[r2SCAN] In2Al2P3As (Fmm2), neutral As-on-In antisite, 32-atom cell, from the pure elements: formation energy = 2.2 eV
[HSE06] ThSi2-type YSi2, Y-site Ta, 1 of 10 replaced (remark: doubtful: it includes the strain energy of another functional's geometry): substitutional energy = 2.9 eV
[MACE-MPA-0 (machine-learned potential)] MnFe2Pt (I4/mmm) (remark: not the ground state; doubtful: it relaxed to a cell whose proportions differ from the given one's by over 8%): volume per atom = 13 A^3/atom
[r2SCAN] (100)-oriented AlPt2MgBa surface (I-4m2, no. 119), film 4.3 angstroms in thickness: mean NN distance = 2.610 Å, film thickness t from the outermost nuclear positions = 3.617 Å, shortest interatomic distance = 2.403 Å
[PET-OMat-S (machine-learned potential)] CuAu2Ag7 (Pm, no. 6) (remark: doubtful: the cell and its end members may not have kept one structure): energy relative to the composition-weighted average of Ag9Cu and Au9Cu in their P2/m forms = -33.31 meV atom⁻¹
[HSE06] Cu11In9 (P2/m), Cd substituting for In (site 1 of 5), 1 in 18: N(E) within ~0.4 eV of E_F = 0.221 states/eV per atom
[LDA] CoZr3 (Cmcm, no. 63): N(E) within ~0.4 eV of E_F = 1.204 states/eV per atom
[HSE06] In2GaP2Sb (I-4m2): calculated lowest direct band-gap energy E_dir = 0.770 eV
[r2SCAN] (11-20)-oriented WCrCN surface (P3m1, no. 156), film 4.2 angstroms in thickness: calculated electronic band gap = 0.0 eV
[r2SCAN] A15 PdV3 (Pm-3n, no. 223), vanadium-site Sn, 1 of 24 replaced: substitutional energy = 0.0 eV
[PBEsol] Ni5TiSi (P4/mmm, no. 123), Ni-site Ag (12-fold site), 1 of 20 replaced: N(E) within ~0.4 eV of E_F = 0.558 states/eV per atom
[PBEsol] (101)-oriented Bi2Ti surface (I4/mcm, no. 140), film 4.5 angstroms in thickness: work function Φ = 4.2 eV